crystal, functional, remark, forward activation barrier from the adsorbed reactant [eV]
decomposition of Zn(C2H5)* to Zn* + C2H5* over Mo(110), optB88-vdW//rev-vdW-DF2, the same calculation in rev-vdW-DF2 missed its lab check, 0.25
CH2CH* dissociation to C2H2* + H* at the (10-15) surface of ruthenium, r2SCAN+rVV10//rev-vdW-DF2, the same calculation in rev-vdW-DF2 missed its lab check, 0.36
NH2NH* dissociation to NH2N* + H* at the (211) surface of rhodium, r2SCAN+rVV10//rev-vdW-DF2, the same calculation in rev-vdW-DF2 missed its lab check; the slab's lower magnetic state isn't used, 1.24